First-principles data

When a sheet of VCrCl6 (-0.5% uniaxial strain in its plane, at right angles to a shortest lattice vector) is calculated with DFT (PBE), the ionization energy is 6.04 eV.